rhombohedral TiGaO₃ [R3c]; rMS-RPBEl (remark: doubtful: it includes the strain energy of another functional's geometry); mixing energy relative to Ga₂O₃ and Ti₂O₃ in the R-3c structure 103.5 meV per atom
tetragonal MgRhZn [I4mm]; v2-sregTM; mean density of states in a window of roughly ±0.4 eV centred on E_F 0.290 states/eV per atom
rhombohedral Ba₃SbO₆ [R-3], neutral vacancy on the O sublattice, 30-atom cell, from the pure elements; DFT-r2SCAN; energy of formation -1.0 eV
tetragonal Pt₂AgZn₂(101) [P4/mbm], 10.5 Å film; DFT-HSE06; mean density of states in a window of roughly ±0.2 eV centred on E_F 0.248 states/eV per atom
tetragonal GeP(110) [I4mm], 12.5 Å film; BEEF-vdW; work function 4.7 eV
orthorhombic MgZn₃Se₂S₂ [Cmm2]; rev-vdW-DF2 (remark: doubtful: it includes the strain energy of another functional's geometry); formation energy from the elements -0.9 eV/atom
cubic Fr₂TaCl₆ [Fm-3m]; PET-MAD-S 1.6 (machine-learned potential); formation energy from the elements -1.9 eV/atom
trigonal Zr₂C [P-3m1], neutral vacancy on the Zr sublattice, 27-atom cell, C-rich; TM (remark: doubtful: it includes the strain energy of another functional's geometry); energy of formation 4.0 eV
monoclinic CsKNH₅ [Cm]; DFT-PBEsol; average distance from Cs to its 10 nearest neighbors 3.077 angstrom; average distance from K to its 10 nearest neighbors 2.970 angstrom
tetragonal SrPdAuSi₂ [I-4m2], In-for-Si substitution, 1 in 10; DFT-PBEsol; mean density of states in a window of roughly ±0.4 eV centred on E_F 0.425 states/eV per atom
orthorhombic CoB [Cmcm]; SCAN; mean density of states in a window of roughly ±0.4 eV centred on E_F 0.393 states/eV per atom
K2TlBr3 [Immm], (010) surface, 16.3 Å film; TASK; ionisation energy 5.9 eV
β-ZnMoO₄(110), 10.8 Å film; DFT (LDA); calculated smallest direct gap 2.704 eV [expt.: bulk ZnMoO4 (wolframite, P2/c): band gap = 3.22 eV]
tetragonal Hf₃Cu(110) [P4/mmm], 11.0 Å film; DFT-HSE06 (remark: doubtful: it includes the strain energy of another functional's geometry); surface energy 1.9 J m⁻²
triclinic Sn₂Ge₂SSe₇ [P1], Cl-for-Se substitution (site 6 of 7), 1 in 14; DFT (LDA) (remark: doubtful: it includes the strain energy of another functional's geometry); substitutional energy -1.1 eV
orthorhombic Sc₈TaSbS₄ [Amm2]; PET-MAD-S 1.6 (machine-learned potential); incompressibility 77 GPa
beta-OsP₄ [P-1]; DFT-PBEsol; calculated band gap 1.2 eV [expt.: band gap = 0.6 eV (h, triclinic, powder, 450 to 500 K, thermal gap, twice the resistivity activation energy, resistivity vs temperature)]
hexagonal ZrCu₃(0001) [P6₃/mmc], 10.4 Å film; DFT-r2SCAN; surface energy 1.9 J m⁻²
monoclinic IrSiTe [P2₁/c]; TASK; calculated band gap 1.3 eV
MgCd2ZnS4 [R3m], (11-20) surface, 4.0 Å film; WC; calculated smallest direct gap 2.501 eV
monoclinic Co₂Pd₃Ni₄(001) [C2/m], 22.0 Å film; DFT-PBEsol; surface energy 2.3 J m⁻²
BaYPd2Ga2 [P-3m1], (11-20) surface, 4.5 Å film; DFT-HSE06; work function 3.3 eV
cubic Nb₃In [Pm-3n], vanadium-for-Nb substitution, 1 in 24; PET-OMat-S (machine-learned potential); substitutional energy 0.3 eV
rhombohedral Ba₂Pt₆GaGe [R-3m], neutral vacancy on the Ba sublattice, 30-atom cell; DFT-r2SCAN; average outward movement of the atoms coordinating the defect site -0.024 angstrom; largest host-atom relaxation distance 0.182 angstrom
monoclinic Ti [C2/m], Ta at a substitutional site (site 1 of 2), 1 in 36; LDA (VWN); mean density of states in a window of roughly ±0.4 eV centred on E_F 1.524 states/eV per atom
orthorhombic Ga₃AlN₂P₂ [Amm2], B-for-Al substitution, 1 in 4; DFT-PBEsol; substitutional energy 2.0 eV
tetragonal VIrRh₂ [P4/mmm]; DFT-PBEsol; mean density of states in a window of roughly ±0.4 eV centred on E_F 0.693 states/eV per atom
orthorhombic Pb₄SnS₃Se₂(100) [Imm2], 8.4 Å film; DFT-HSE06; mean distance to the closest neighbouring atom 2.731 angstrom; slab thickness d between the centres of the outermost atoms 6.540 angstrom; shortest interatomic distance d_min 2.593 angstrom
2H-AgAlO₂, Fe-for-Ag substitution, 1 in 8; DFT-HSE06; net spin magnetic moment per cell 3 μ_B
D019 WIr₃, Sn-for-W substitution, 1 in 6; r²SCAN+rVV10; mean density of states in a window of roughly ±0.4 eV centred on E_F 0.457 states/eV per atom
monoclinic Ta₆Nb₅ [C2/m], neutral vacancy on the Nb sublattice (next to 3 Nb and 5 Ta), 33-atom cell; DFT-PBEsol; mean density of states in a window of roughly ±0.4 eV centred on E_F 1.295 states/eV per atom
Cu2GeS2Se [Imm2], (010) surface, 5.6 Å film; DFT-HSE06; calculated band gap 1.1 eV